Simulation summary

| crystal | symmetry | method | result |
|---|---|---|---|
| Br1 O3 Rb1 U1 | P21/m | r2SCAN | hole effective mass along the b axis 2.6 mₑ; valence-band hole effective mass at an angle of 2° to a 5.7 mₑ; hole effective mass at 2 degrees from the direction perpendicular to the ab plane 49 mₑ |
| cesium potassium indium chloride CsKIn2Cl4 | P2/m | r²SCAN+rVV10 | hole effective mass along the b axis 1.7 mₑ; valence-band hole effective mass at an angle of 7° to a 2.6 mₑ; hole effective mass at 7 degrees from the direction perpendicular to the ab plane 2.7 mₑ |